Simulation summary

At the r²SCAN+rVV10 with HSE06 band edges level, potassium incorporated on the cadmium sublattice in zincblende CdTe [F-43m] (remark: a further charge may be stable; this method missed its lab check) shows a highest stable charge of 0.00 e and a lowest stable charge of -1 e.
At the r²SCAN with HSE06 band edges level, argon at an interstitial site in ordered In₀.₂₅Al₀.₇₅P [P-43m] (alloy with ordered site occupancies) (remark: the carriers may be the host's own; a lower state may be missing) shows a highest stable charge of 2 e and a lowest stable charge of 0.00 e.